Simulation summary

When CrGaSiO$_{5}$ (Pnnm) is calculated with HSE06, the calculated band gap E$_{g}$ is 4.78 eV.

When BeCdSn2P4 (I-4) is calculated with HSE06, the calculated band gap E$_{g}$ is 1.59 eV.

We ran HSE06 on AlSi$_{2}$C$_{2}$N (P3m1) and found that its calculated band gap E$_{g}$ is 0.76 eV.

We ran HSE06 on Mg3Si2S6 (P-31c) and found that its calculated band gap E$_{g}$ is 3.85 eV.

We ran HSE06 on GaHgS$_{2}$Cl (Pnnm) and found that its calculated band gap E$_{g}$ is 2.21 eV.

We ran HSE06 on Al7C3N3 (P63mc) and found that its calculated band gap E$_{g}$ is 0.00 eV.

When cubic double perovskite TaHoBa$_{2}$O$_{6}$ is calculated with HSE06 (remark: 4f levels left out), the calculated band gap E$_{g}$ is 5.00 eV.

We ran r²SCAN on Au$_{2}$Ag$_{8}$Te$_{5}$Br$_{30}$ (P$\bar{1}$) and found that its calculated band gap E$_{g}$ is 1.86 eV.